Crystal  System  Theory  Remark  Hirshfeld moment of Mn [μB]  Net spin moment [μB]
one Mn atom adsorbed on free-standing monolayer graphene with a pentagon-heptagon grain boundary of tilt angle 21.8°  where it lands  r²SCAN+rVV10  the spin state depends on the k-mesh  5.55  5.03
single Mn atom on S-deficient freestanding monolayer 1T-HfS2, one S atom removed from the top surface  at the transition state for passing through  r²SCAN+rVV10  the spin state depends on the k-mesh  3.96  3
one Mn atom on free-standing monolayer 1H-TaS2 with O in place of one S of the upper face  where it lands from above  rev-vdW-DF2  the spin state depends on the k-mesh  3.77  4.3